DFT results

According to r²SCAN+U, orthorhombic Co₂BaO₄ (Cmc2₁, #36) has a formation energy per atom of -1.74 eV atom⁻¹.
According to DFT (r2SCAN), VC (P63/mmc) has a formation energy per atom of -0.53 eV atom⁻¹. Measurements on VC (Fm-3m) find a formation enthalpy of -100.9 kJ/mol (298 K).